Task: estimate the r²SCAN with spin–orbit coupling result for MgPd$_{2}$PtO$_{6}$ in Cmmm, No. 65 (remark: The undoped crystal's own electrons and holes change the coefficient by 10 μV/K or more up to 10²⁰ per cm³ at 300 K, up to 10²⁰ at 600 K and up to 10²¹ at 900 K, and the second set's often at heavier doping and lower temperature too. Those values hang on the gap, and on giving electrons and holes the same relaxation time. r2SCAN usually makes a gap too narrow. HSE06 gives these bands a gap of 0.32 eV).
Answer: undoped Seebeck coefficient (a, 300 K) -193 μV/K, undoped Seebeck coefficient (a, 600 K) -225 μV/K, undoped Seebeck coefficient (a, 900 K) -236 μV/K, undoped Seebeck coefficient (b, 300 K) -168 μV/K, undoped Seebeck coefficient (b, 600 K) -256 μV/K and undoped Seebeck coefficient (b, 900 K) -278 μV/K